First-principles data

With revPBE0, we obtain for rhombohedral IrCsSe2 (R3m, rhombohedral) a theoretical E_g^dir of 2.909 eV.
Calculations on monoclinic Ga3AlP2Sb2 (Pm, monoclinic) with PET-MAD-S 1.6 (machine-learned potential) yield a Hill shear modulus of 38.79 GPa, a VRH-averaged elastic modulus E of 96.40 GPa, a maximum zone-centre phonon frequency ω_max of the modelled cell of 420.5 1/cm, an E_mix (ref. Al2PSb and Ga2PSb, both Pmc21) of 2.791 meV per atom, a Voigt-Reuss-Hill Poisson ratio ν_VRH of 0.242 and a hardness (Vickers, empirical estimate) of 5.858 GPa.
Calculations on double perovskite TaAlSr2O6 with WC yield an atomic volume of 12 A^3/atom.
Calculations on CsKScBiTe4 (P2/m) with r²SCAN+D3(BJ) yield a lowest optical-branch frequency at the BZ center (negative for an imaginary mode) of 35.81 1/cm, an average high-frequency dielectric constant of 8.491 and an orientationally averaged refractive index in the long-wavelength limit of 2.914.
Calculations on Li2HgGeS2Te2 (C2) with PBEsol (remark: without LO-TO splitting) yield a highest phonon wavenumber at q = 0 (without LO–TO splitting) of 405 1/cm.
Calculations on Zr2MoCu (P4/mmm) with HSE06 yield an atomic volume of 18 A^3/atom.
With MS-PBEl, we obtain for ZrCdCu (P-6m2) a mean density of states in a window of roughly ±0.2 eV centred on E_F of 0.573 states/eV per atom and an average v_F of 4.461 10⁵ m/s.
With r2SCAN, we obtain for cubic Ag4HF3 (Pm-3m, cubic) a mass density of 7.161 g/cm³, a mean nearest-neighbour distance of 2.421 Å, a unit cell dimension a of 4.842 Å and a mean Ag-site bond distance (CN = 6) of 2.421 Å.
With LDA+U, we obtain for rhombohedral IrNaF6 (R-3, rhombohedral) a magnetic moment of 0.2 Bohr magnetons per atom.
With r²SCAN+SOC, we obtain for hexagonal AlAu2Hf (P63/mmc, hexagonal) a mean density of states in a window of roughly ±0.2 eV centred on E_F of 0.447 states/eV per atom.
Calculations on monoclinic ZnBe3SeTe3 (Pm, monoclinic) with BEEF-vdW yield an atomic volume of 23 A^3/atom.
Calculations on cubic AlRuSc2 (Fm-3m, cubic) (on the lattice of Sc2RuCo) with r2SCAN yield a mean density of states in a window of roughly ±0.2 eV centred on E_F of 0.476 states/eV per atom, an average v_F of 4.993 10⁵ m/s, a direction-averaged Drude plasma frequency of 4.614 eV and a ρ × λ (directional average) of 12.00 10⁻¹⁶ Ω m².
With r²SCAN-L, we obtain for trigonal TiTa5C3 (P3m1, trigonal) (remark: doubtful: it includes the strain energy of another functional's geometry) a formation enthalpy of -0.7 eV per atom.
With mBEEF, we obtain for MgCu2SiS4 (I-42m) (+1.5% biaxial strain in the (001) plane) a strain energy of 2.631 meV per atom and a mean in-plane normal stress in the tension-positive convention of 1.863 GPa.
With r2SCAN, we obtain for tetragonal Pt2Mo (I4/mmm, tetragonal) a formation enthalpy of -0.2 eV per atom.
Calculations on monoclinic Ti2Nb2CN (Pm, monoclinic) with PET-OMat-S (machine-learned potential) (remark: without LO-TO splitting) yield a highest phonon wavenumber at q = 0 (without LO–TO splitting) of 642 1/cm.